Task: estimate the DFT (PBEsol) result for B2NP (P-4m2) (-1.5% biaxial strain in the (110) plane).
Answer: volume per atom 8 A^3/atom

Task: estimate the r²SCAN+rVV10 result for Ga2SeS (R3m).
Answer: E$_{form}$ -0.7 eV/atom

Task: estimate the DFT (PBEsol) result for HfSi (hafnium monosilicide) (Cmcm) (remark: without LO-TO splitting).
Answer: maximum zone-center phonon frequency (no LO-TO splitting) 419 cm-1

Task: estimate the r²SCAN+rVV10 result for PdPt3Ag (C2/c).
Answer: volume per atom 15 A^3/atom